We ran r2SCAN meta-GGA on Mg4LaAl3 (P4/mmm, tetragonal) and found that its E_form is -0.15 eV atom⁻¹.